DFT results

Compound; Space group; System; Theory; Remark; Largest atomic spin magnetic moment [μB]
trigonal BaMnWO6; P312; -; r²SCAN+rVV10; -; 2.643
CrGe2F6; P-1; sheet, 2 layers; HISS; -; 3.369
hexagonal Ho2O3; -; -; r²SCAN-L; not the ground state; 3.835
tetragonal MnBeSe2; P-4m2; -; DFT (LDA); -; 4.132
triclinic BaRh2F12; P-1; -; r²SCAN+D3(BJ); -; 1.056
trigonal RbFeMo2O8; P-3; (10-10) surface plane, film thickness 14.8 Å; DFT-r2SCAN; not the ground state; 4.143
tetragonal UNCl; P4/nmm; -; DFT-HSE06; -; 1.576
BaRuPtO6; P312; (11-20) surface, 5.3 Å film; r²SCAN+rVV10; -; 0.823
trigonal SrMoF6; P312; -; r²SCAN+D3(BJ)-ATM; -; 1.281
monoclinic BaCoTe2O8; C2/m; -; HISS; -; 2.680
MnPt3O8; -; sheet; r²SCAN+rVV10; -; 2.768
double perovskite Ba2HoNbO6; -; (110) surface plane, film thickness 8.9 Å; DFT-HSE06; -; 3.937
monoclinic Cu2CoCrO4; C2/m; -; optB88-vdW; -; 2.607
CaFeO3; Pnma; (100) surface, 5.3 Å film; DFT-HSE06; -; 3.188
rhombohedral CoPtF6; R-3; (10-10) surface plane, film thickness 5.8 Å; DFT-PBEsol; -; 2.801
In2Ga2P3As; P3m1; neutral In-on-P antisite (site 5 of 6), 48-atom cell; DFT-PBEsol; -; 0.011